Compound & Space group & System & Theory & Result \\
\hline
Cs$_2$HfF$_4$Cl$_2$ & C2/m & neutral chlorine vacancy, 36-atom supercell & HSE & average outward displacement of the defect's nearest neighbors -0.048 Å; maximum host-atom displacement 0.128 Å \\
W$_4$AlSe$_8$ & F-43m & - & GGA-PBEsol & formation energy per atom -0.5 eV/atom \\